Simulation summary

Q: What does r2SCAN on r2SCAN+rVV10 geometries give for barium substituted for lead at the head-to-tail 90° (101) domain boundary in tetragonal PbTiO3 (charge 0, defect at (0, 0, 0) of the non-polar parent's cell, one defect per 89 Å² of wall) (remark: not checked against measurements; a lower bound)?
A: The Ea for domain-wall motion past the defect (overall, easy direction) is 0.128 eV, the highest overall energy barrier for domain-wall motion past the defect in the harder direction is 0.128 eV and the clean-wall barrier for an equal wall area is 0.047 eV.

Task: estimate the r2SCAN-D4//ωB97X-D3(BJ) result for the gas-phase ligand-exchange reaction BHCl2 + AlH3 → BH2Cl + AlH2Cl (remark: not checked against measurements).
Answer: 298 K reaction enthalpy -72.9 kJ mol⁻¹

Task: estimate the harmonic transition-state theory on r2SCAN+rVV10//rev-vdW-DF2 result for the bond-breaking step (CH3)3CNH2* → CH3C(CH2)(CH3)NH2* + H* on chlorine-precovered ruthenium (0001), 5.9 Cl nm⁻² (1.02 nm² cell) (remark: the same calculation in rev-vdW-DF2 missed its lab check on clean surfaces' barriers; may be too fast, as any rise to the separated fragments isn't counted).
Answer: log10 k_fwd (s⁻¹) at 200 °C 3.8, log10 k_fwd (s⁻¹) at 300 °C 5.3 and log10 k_fwd (s⁻¹) at 400 °C 6.3

Task: estimate the PBEsol result for a kink in the [-111]-directed step bounding the (211) terrace of Mo (No. 229) (unreconstructed, from the vicinal (15 5 8) and (15 7 10) surfaces with kinks 8.1 Å apart and terraces 10.6 and 11.6 Å wide, mean of its two sorts of kink) (remark: the same calculation in r2SCAN+rVV10 missed its lab check; not converged with the slab's thickness or the k-mesh).
Answer: kink creation energy 280 meV, average thermal kink spacing estimated at 25 °C for non-interacting kinks 7200 nm, average thermal kink spacing estimated at 200 °C for non-interacting kinks 130 nm and average thermal kink spacing estimated at 400 °C for non-interacting kinks 17 nm

Task: estimate the r2SCAN result for GaP:Zn (F-43m, [Zn] = 1.5×10²¹ cm⁻³, 6.25% of the Ga sublattice) (periodic array of neutral dopants, at the undoped r2SCAN lattice, no spin-orbit coupling) (remark: not checked against measurements).
Answer: Fermi level position below the valence band maximum 0.311 eV and energy difference between the conduction band edge and the Fermi level (Ec − EF) 2.134 eV

Task: estimate the r2SCAN on HSE06 geometries result for Tc at the Mg position in rocksalt MgO (charge +1, spin 1, about D4h symmetry, nucleus: Tc with 6 O at 2.05 to 2.12 Å, part of the defect and with the most spin) (remark: not checked against measurements).
Answer: ⁹⁹Tc quadrupole coupling χ = eQV_zz/h -41.2 MHz

Q: What does RPBE//rev-vdW-DF2 give for the reaction H2* → 2 H* on Al/Ni-terminated NiAl(110) precovered with 4.3 N(CH3)2 per nm² (0.94 nm² cell) (remark: the barrier may be far too high, as the path may not begin at the reactant's lowest pose)?
A: The activation energy from the adsorbed reactant is 0.59 eV, the transition-state energy relative to the separately adsorbed products is 1.14 eV and the ETS(covered) − ETS(clean), both relative to the gas phase is 0.22 eV.

Task: estimate the HSE06 on r2SCAN geometries result for an In atom (bonded to 6 O at 2.06 to 2.48 Å) in a-InGaO (In:Ga = 3:1) (defect-free, quenched sample 5) (remark: such values missed their lab check, which had only other elements; a learned potential made the glass).
Answer: C_Q (e²qQ/h) of ¹¹⁵In 324 MHz

Q: What does r2SCAN give for an extra Ag atom in amorphous silicon oxycarbide with 9% C and no H (charge +1, mean over cells) (remark: the glass is a bond-switching model)?
A: The Bader charge of Ag in the initial-state minimum before the hop is 0.76 e, the total magnetisation at the starting point of the migration path is 0.0 μ_B, the closest-atom distance from Ag at the starting site for migration is 2.38 Å and the strain energy of the amorphous host at the initial state of the hop is 0.29 eV.

Q: What does r2SCAN ΔSCF on r2SCAN+rVV10 geometries give for a surface Al atom (bonded to F and 3 N; 1.7 Å below the adsorbate-free surface's top heavy atom) beside reacted SiH2Cl2 (split into ClH2Si (on Al and F) and Cl (on Al)) on (0001) surface of AlN with three fluorine atoms for every four outermost aluminum atoms (coverage 1.00 per nm²) (remark: its lab check passed, but had no case like this; the slab has an unscreened polarization field; the slab's own field lowers the top's lines by roughly 0.55 eV against the substrate's; its calibration, in a metal, may not carry over; other products may be lower)?
A: The binding energy Eb of the aluminum 2p3/2 level with respect to the vacuum level of the surface without adsorbates (calibrated to one measured line) is 79.73 eV.

Task: estimate the r2SCAN+rVV10 result for anatase TiO2 co-doped with 1 Nd and 1 Ta on Ti sites per 16 formula units (lowest arrangement found, stress-free, space group P1, the ideal anatase cell's axes a ≤ b) (remark: not checked against measurements; functionals disagree on whether it's polar; includes local shifts around the defects).
Answer: mean polar displacement Δ_Ti along a 0.018 Å, average polar shift of Ti in the b direction 0.008 Å and c component of the average Ti polar displacement 0.030 Å

Task: estimate the rev-vdW-DF2 result for an ordered monolayer of the phosphonic acid C6H6F9O3P (R-PO(OH)2 → RPO3H* + ½ H2, R = 1H,1H,2H,2H-perfluorohexyl) on bare Ag(111) substrate (2.78 molecules per nm², 1 per cell).
Answer: number of gauche defects in the tails 0 per cell, mean molecule–substrate bond count 2 per molecule and bond length ⟨r(O_mol–Ag_surf)⟩ 2.29 Å

Q: What does LAK on r2SCAN geometries give for an In atom (bonded to 5 O; 2.68 Å from the defect) at interstitial H (charge -1; as a hydroxyl; nearest metals In at 2.7 Å, Zn at 2.7 Å, Ga at 2.8 Å, Zn at 2.8 Å and Zn at 3.3 Å) in amorphous In-Ga-Zn oxide (In:Ga:Zn = 5:1:6) (remark: such values missed their lab check, which had only other elements; a learned potential made the glass; it may ionize in a larger cell; metals trap two of the electrons, and in HSE06 such forms are almost never as stable as charge +1)?
A: The C_Q (e²qQ/h) of ¹¹⁵In is 106 MHz.

Task: estimate the ωB97M-V/SMD//B3LYP-D4 result for first intermediate, acid hydrolysis (H3O⁺, aq.) of the Si-N bond of SiF3-NHSiF3, silicon nitride cluster (3 further explicit waters, etchant at 1 mol/L, associative path; at this point: adduct).
Answer: WBI of the Si–N bond to the leaving group 0.74, net atomic charge of the silicon centre from intrinsic atomic orbitals 2.01 e, IAO charge on the leaving N -1.23 e and Si-O Wiberg bond order (new bond) 0.41

Q: What does DD-PBE0 on HSE06 geometries give for Cu at the La position in A-type La2O3 (charge +2, spin 1, about C1 symmetry, nucleus: La with 7 O at 2.34 to 2.81 Å, 2.72 Å from the atom with the most spin, mean of 2 alike) (remark: a lower, rearranged state exists; the isotropic part lacks core polarization)?
A: The isotropic part of the ¹³⁹La hyperfine tensor is -6.26 MHz and the ¹³⁹La dipolar hyperfine term A_dip (A∥ = A_iso + 2A_dip) is -0.64 MHz.

Q: What does rev-vdW-DF2//r2SCAN+rVV10 give for the reaction HF(g) → HF(surface, split or whole) on initially bare tetragonal SrTiO3(001), SrO-ended, after adsorbing 9.9 HF per nm² (1.21 nm² cell) (remark: not checked against measurements; a rebuilt layer, which a real surface needn't reach)?
A: The mean reaction energy between zero coverage and this coverage is -1.63 eV and the mean reaction energy between 7.4 nm⁻² and this coverage is -1.31 eV.

Task: estimate the r2SCAN result for an O atom (bonded to 4 In at 2.10 to 2.49 Å) in amorphous In-Zn oxide (In:Zn = 5:1) (defect-free, quenched sample 6) (remark: such values missed their lab check; a learned potential made the glass).
Answer: NQCC C_Q for ¹⁷O -3.11 MHz and asymmetry ηQ of the quadrupole coupling tensor 0.76

Q: What does PBEsol ΔSCF on r2SCAN geometries give for the Hf-vacancy pair (Hf_Zr–V_O) in monoclinic ZrO2 (No. 14) (charge 0, on the O site with 4 Zr at 2.15 to 2.27 Å, atom: Zr with 6 O at 2.05 to 2.26 Å, 2.2 Å from the defect) (remark: such values missed their lab check, which had only other elements)?
A: The Zr 3d core-level shift relative to the perfect crystal is -0.85 eV.

Q: What does HSE06 give for N_Si + H near the Si3N4/Si(001) interface (2.1 Å into the Si from interface 1) (remark: one site in one model; one charge is only metastable; includes a wider rearrangement of the stack; its depth differs with its charge; this method missed its lab check)?
A: The Fermi energy relative to the Si VBM at which charge states 0 and -1 are equally stable is 1.60 eV and the Fermi energy relative to the Si VBM at which charge states -1 and -2 are equally stable is 1.87 eV.

Q: What does HSE06 on r2SCAN geometries give for an O atom (bonded to 3 In and 1 Ga; to 3 In without the defect; 3.62 Å from the defect) at interstitial H (charge +1; as a hydroxyl; nearest metals Ga at 2.3 Å, Ga at 2.6 Å, In at 2.7 Å, Zn at 3.2 Å and In at 3.2 Å) in amorphous InGaZnO_x (In/Ga/Zn molar ratio 4/1/1) (remark: such values missed their lab check; a learned potential made the glass)?
A: The NQCC C_Q for ¹⁷O is -1.61 MHz.

Q: What does r2SCAN give for the Ar–vacancy complex in Al (No. 225) (Ar next to 12 Al) (remark: not checked against measurements; the small cell strains the interstitial, raising its energy)?
A: The binding energy Eb between the vacancy and the Ar interstitial (zero-point vibrations omitted, positive if binding is favourable) is 3.76 eV and the interstitial Ar–vacancy binding energy including zero-point energy (positive = attractive) is 3.76 eV.

Q: What does transition-state theory with Eckart tunneling on ωB97M-V//ωB97X-D3(BJ) give for the protolytic elimination of H2 from AlH(CH3)2 + CH3SH to form Al(CH3S)(CH3)2 in the gas phase (remark: this method missed its lab check on rates; overstated, as the saddle lies below the reactants)?
A: The log₁₀[k∞(100 °C)/(cm³ molec⁻¹ s⁻¹)] is -14.7, the log₁₀[k∞(200 °C)/(cm³ molec⁻¹ s⁻¹)] is -14.6, the log₁₀[k∞(300 °C)/(cm³ molec⁻¹ s⁻¹)] is -14.5 and the log₁₀[k∞(400 °C)/(cm³ molec⁻¹ s⁻¹)] is -14.4.

Task: estimate the r2SCAN+rVV10 result for a shorted capacitor of wurtzite Al0.67Sc0.33N (0001) on Ti-ended TiN(111) and under W(110) (8 cation planes thick, ordered alloy with zigzag chains of the rarer cation, rock-salt TiN and bcc W strained to fit the film, abrupt single-domain model, polarized away from the top interface, at the interface that the polarization points away from) (remark: not checked against measurements; the bottom electrode is strained by up to 5.6%).
Answer: areal density of N(film)–W(electrode) contacts 18.1 per nm², minimum distance between N in the film and W in the electrode 2.05 Å, average N(film)–W(electrode) bond length 2.30 Å, areal density of Al(film)–W(electrode) contacts 18.1 per nm², minimum distance between Al in the film and W in the electrode 2.68 Å and average Al(film)–W(electrode) bond length 3.05 Å

Q: What does r2SCAN with a full core hole give for an O atom (neighbours Zn at 1.89 Å (which has 4 O), Zn at 2.04 Å (5 O), Zn at 2.09 Å (4 O), Zn at 2.10 Å (4 O)) in amorphous InGaZnO_x (In/Ga/Zn molar ratio 1/1/2) (defect-free, quenched sample 6, 1 eV broadening, energy scale calibrated to ZnO's measured peak) (remark: such values missed their lab check; a learned potential made the glass)?
A: The O K-edge XANES onset energy at σ = 0.25 Mb is 531.99 eV, the O K-edge absorption centroid position in the 528–548 eV window is 538.30 eV and the O K-edge absorption peak energy (single peak) is 535.3 eV.

Q: What does HSE06-D3(BJ)//r2SCAN+rVV10 with a ωB97M-V cluster correction give for the etch step (*O)2(*SiCl)SiCl + Cl(g) → (*O)2SiCl2 + *SiCl• (Cl• breaking the Si-Si dimer bond; O inserted in two of its back bonds) on silicon (100)-(2×1) with a single chlorine on each dimer atom (1.18 nm² cell) (remark: r2SCAN+rVV10 missed its lab check on barriers; a lower path may exist; its electronic state is in doubt; semilocal DFT tends to lower or remove radicals' barriers; without the halogen atom's spin-orbit coupling)?
A: The ΔETS (relative to the separated reactants) is 0.43 eV.

Task: estimate the HISS result for the B-Mg pair (B_C–Mg_Si) in 4H-SiC (on the hexagonal site of C and the hexagonal site of Si, net spin 0 μB at charge +3 and 1 μB at charge +2, in a metastable form at charge +2) (remark: it has rearranged away from the named sites; the same atoms are lower as another defect; one charge is never the lowest (negative U); such values missed their lab check).
Answer: vertical emission energy for radiative electron capture at charge state +3 1.55 eV, vertical photoionization energy for electron emission from charge state +2 2.66 eV, vertical emission energy for recombination of a valence band hole with the defect in charge state +2 1.02 eV and vertical photoionization energy for hole emission from charge state +3 2.13 eV

Q: What does harmonic transition-state theory on optB88-vdW//rev-vdW-DF2 give for H2O* + I* -> HI* + OH* on Co/Si-terminated CoSi2 (110) (remark: the same calculation in rev-vdW-DF2 missed its lab check on barriers)?
A: The log10 of the forward rate coefficient in s⁻¹ per surface site at 200 °C, for unit coverages of the reactants is 7.2, the log10 of the forward rate coefficient in s⁻¹ per surface site at 300 °C, for unit coverages of the reactants is 8.0, the log10 of the forward rate coefficient in s⁻¹ per surface site at 400 °C, for unit coverages of the reactants is 8.5 and the log10 of the backward rate constant in site⁻¹ s⁻¹ at 300 °C and unit coverages is 10.9.

Task: estimate the r2SCAN result for the B-Sb pair (B_Ge–Sb_Ge) in diamond-cubic Ge (at the measured lattice, charge 0, C3v symmetry, local vibrational mode: the highest of 2, 2-fold degenerate).
Answer: harmonic frequency 549 cm^-1, harmonic wavenumber for a supercell of 64 lattice sites with single-k-point sampling 562 cm^-1 and harmonic LVM frequency for ¹⁰B instead of ¹¹B at the defect B site 574 cm^-1

Q: What does RPBE on rescaled r2SCAN geometries give for the V_Al–F complex in AlTi2N (No. 194) (F next to 3 Ti, including the vacancy's formation, F taken from F2 gas, removed Al referred to the pure element) (remark: not checked against measurements)?
A: The energy of solution ΔE_sol (ZPE not included) is -1.00 eV and the zero-point-corrected dissolution energy (zero-point term from r²SCAN) is -0.97 eV.

Task: estimate the RPBE//rev-vdW-DF2 result for Al(CH3)2ClI on the (001) face of Al/Cu-terminated η2-CuAl in the b < c < a setting (remark: the same calculation in rev-vdW-DF2 missed its lab check).
Answer: formation energy with Al(s), CH4(g), HCl(g), HI(g) and H2(g) as reference species -1.82 eV

Task: estimate the HSE06+D3(BJ)//r2SCAN+rVV10 result for Pd_2 adsorbed on F-covered α-cristobalite SiO2(101) (4.9 F/nm²) (unreacted with the surface) (remark: the same calculation in r2SCAN+rVV10 missed its lab check).
Answer: relative energy of the upright or heaped isomer with respect to the flat-lying isomer 0.14 eV

Task: estimate the r2SCAN+rVV10 result for CF4 adsorbed on bare β-Si3N4(0001) (coverage 0.67 per nm², reacted: split into CF2 (on N) and 2 × F (on Si), 2 C-F bonds opened) (remark: not checked against measurements; the surface is metastable, as it has a lower form; other products may be lower).
Answer: adsorption energy of the reacted state relative to the gas-phase molecule (negative if exothermic) -5.69 eV